r2SCAN predicts that YbCo₂Ga₂ [I4/mmm] (-1% isotropic strain within the (001) plane) has a volume of 16 Å³/atom.
HSE06 gives CoPd2 [I4/mmm] a density of states within about 0.2 eV of the Fermi level of 0.269 states/eV per atom, a spin polarisation near the Fermi level of -25.59 % and a largest spin moment on one atom of 2.415 μB.